Q: What does PBEsol+DMFT give for the (010) surface of Sc2MnRh3 (Cmmm) (13.1 Å film)?
A: The long-time d-shell moment in the paramagnet (maximum over sites) is 3.859 μ_B and the largest instantaneous d-electron local moment is 3.976 μ_B.